DFT results

We ran HSE on a Si atom occupying a Sb lattice site (site 2 of 2) in ordered AlAs0.4Sb0.6 [Cm, No. 8] (substituted fraction x = 1/9) and found that its calculated maximum bandgap in the neighbourhood of the Fermi energy is 1.112 eV and its calculated HOMO-LUMO energy gap ΔEHL is 0.000 eV.
We ran GGA-PBEsol on a F atom occupying an O lattice site (site 1 of 2) in Al2FeLaO6 [R3, No. 146] (16.7% F substitution) (remark: not the ground state) and found that its calculated maximum bandgap in the neighbourhood of the Fermi energy is 1.229 eV and its calculated HOMO-LUMO energy gap ΔEHL is 0.203 eV.
When ordered TiCl1.5Br1.5 [P-62m, No. 189] is calculated with r2SCAN50 (remark: doubtful), the calculated maximum bandgap in the neighbourhood of the Fermi energy is 3.735 eV.
When Si substituting for P (next to 4 Al) in GaAlPSb [P-4m2] (1 in 8) is calculated with HSE, the calculated maximum bandgap in the neighbourhood of the Fermi energy is 1.004 eV and the calculated HOMO-LUMO energy gap ΔEHL is 0.000 eV.
When GdP5 [P2_1/m, No. 11] is calculated with r2SCANh, the calculated maximum bandgap in the neighbourhood of the Fermi energy is 0.663 eV, the calculated HOMO-LUMO energy gap ΔEHL is 0.663 eV and the highest spin magnetic moment among all atomic sites is 7.085 μB.
We ran r2SCAN+rVV10 on a neutral vacant Br site (14-fold site) in ordered Cs0.6Li0.4Br [Imm2, No. 44] (periodic cell with 30 atoms) and found that its calculated maximum bandgap in the neighbourhood of the Fermi energy is 3.783 eV and its calculated HOMO-LUMO energy gap ΔEHL is 0.143 eV.
When orthorhombic LaYO3 [Pnma] is calculated with PBE0, the calculated maximum bandgap in the neighbourhood of the Fermi energy is 7.055 eV and the calculated HOMO-LUMO energy gap ΔEHL is 7.055 eV.
When HgMnC4N4Se4 [I-4, No. 82] is calculated with r²SCAN, the calculated maximum bandgap in the neighbourhood of the Fermi energy is 2.285 eV and the calculated HOMO-LUMO energy gap ΔEHL is 2.285 eV.
When a neutral vacant Se site in NbNa3Se4 [I-43m, No. 217] (periodic cell with 32 atoms) is calculated with GGA-PBEsol, the calculated maximum bandgap in the neighbourhood of the Fermi energy is 0.837 eV and the calculated HOMO-LUMO energy gap ΔEHL is 0.000 eV.
When a Zn atom occupying an Al lattice site in Al2CuAgSe4 [I-42m, No. 121] (25% Zn substitution) is calculated with HSE, the calculated maximum bandgap in the neighbourhood of the Fermi energy is 1.638 eV and the calculated HOMO-LUMO energy gap ΔEHL is 0.000 eV.
We ran HSE06+D3(BJ) on Al substituting for Si in SiBiSe3 [R-3] (1 in 6) and found that its calculated maximum bandgap in the neighbourhood of the Fermi energy is 0.865 eV and its calculated HOMO-LUMO energy gap ΔEHL is 0.000 eV.
We ran rev-vdW-DF2 on neutral interstitial Y in YHBrI [R3m, No. 160] (periodic cell with 28 atoms) and found that its calculated maximum bandgap in the neighbourhood of the Fermi energy is 2.534 eV and its calculated HOMO-LUMO energy gap ΔEHL is 0.000 eV.